{"formula": "ZrIn2Si", "sg": "I4/mmm, No. 139", "xc": "TPSS", "computed energy gap [eV]": 0.0}
{"formula": "Si4C3Ge", "sg": "Pmm2, No. 25", "case": "-1% biaxial strain in the (001) plane", "xc": "DFT (PBEsol)", "computed energy gap [eV]": 0.0}